DFT results

PbZrTe₃ (lead zirconium telluride) in R3m, #160 was studied in DFT (LDA), where its mean density of states in a window of roughly ±0.4 eV centred on EF equals 0.358 states/eV per atom.